First-principles data

We ran r²SCAN-L on Sc7Ti (#187) (remark: doubtful: it includes the strain energy of another functional's geometry) and found that its mixing energy relative to Ti and Sc in the P63/mmc structure is 42.20 meV per atom.